Calculated properties

Calculations on tetragonal WCr3 (P4/mmm) with r²SCAN yield a net magnetization of 0.03 μB/atom. Calculations on tetragonal Rb2UI2Cl4 (I4/mmm) with r2SCAN+U yield a net magnetization of 0.22 μB/atom. Calculations on orthorhombic CsTlRuF6 (Imm2) with r²SCAN yield a net magnetization of 0.00 μB/atom. Calculations on cubic ScCoPdSn (F-43m) with r²SCAN yield a net magnetization of 0.00 μB/atom. With r2SCAN+U, we obtain for PbCuCo2F8 (Cmmm) a net magnetization of 0.00 μB/atom. With r²SCAN, we obtain for orthorhombic Co2Pd4As3 (Amm2) a net magnetization of 0.00 μB/atom. Calculations on rhombohedral Eu2SAt2 (R-3m) with r2SCAN+rVV10 yield a net magnetization of 2.80 μB/atom. With r²SCAN, we obtain for trigonal SrRuTaO6 (P312) a net magnetization of 0.00 μB/atom. With r2SCAN+U, we obtain for monoclinic CaCrAs2O7 (P21/c) a net magnetization of 0.00 μB/atom. With r²SCAN, we obtain for rhombohedral Ti7Ni6 (R-3m) a net magnetization of 0.24 μB/atom. With r²SCAN, we obtain for Co3Pd4 (C2/m) a net magnetization of 1.07 μB/atom. Calculations on monoclinic Fe2Ni5Pd5 (C2/m) with r²SCAN yield a net magnetization of 0.98 μB/atom. Calculations on monoclinic La2MgNbO6 (P21/c) with r²SCAN yield a net magnetization of 0.10 μB/atom. With r2SCAN+U+rVV10, we obtain for NaAg2CuCl5 (Cmc21) a net magnetization of 0.11 μB/atom. With r²SCAN, we obtain for monoclinic Ti11Se4 (C2/m) a net magnetization of 0.00 μB/atom. With r2SCAN+U, we obtain for monoclinic KTi(SO4)2·H2O (P21/m) a net magnetization of 0.07 μB/atom. With r²SCAN, we obtain for La5MgCo2 (Immm) a net magnetization of 0.00 μB/atom. With r2SCAN+U, we obtain for orthorhombic Li5NiF8 (Cmmm) a net magnetization of 0.07 μB/atom. With r²SCAN, we obtain for monoclinic Li2ScPuS4 (P2/m) a net magnetization of 0.62 μB/atom. With r2SCAN+rVV10, we obtain for rhombohedral nickel phosphorus trisulfide (R-3) a net magnetization of 0.00 μB/atom. With r2SCAN+rVV10, we obtain for monoclinic Na3Pa2NpTe6 (C2/m) a net magnetization of 0.00 μB/atom. Calculations on monoclinic Li6MnFe2O6 (C2/m) with r2SCAN+U yield a net magnetization of 0.20 μB/atom. With r2SCAN+rVV10, we obtain for tetragonal EuYbHg2Bi4 (I4mm) a net magnetization of 0.00 μB/atom. Calculations on triclinic C14H28MnN6O4S2 (P-1) with r2SCAN+rVV10 yield a net magnetization of 0.09 μB/atom.